[DFT-PBEsol] 211 MAX phase Ti2AlC, under biaxial strain of +0.75% in the (0001) plane: strain perpendicular to the (0001) plane = -0.336 %